Calculated properties

We ran r²SCAN on a Va_O⁰ center in Ba₂CePtO₆ in Fm3̄m, cubic (40-atom supercell, referenced to the pure elements) and found that its E_form is 3.16 eV.
We ran HSE06+D3(BJ) on an atomically thin sheet of GdSI in Pmmn, orthorhombic (2-layer-thick film) and found that its orientationally averaged effective hole mass (harmonic average) is 0.418 m_e and its maximum spin magnetic moment on a single atom is 7.018 Bohr magnetons.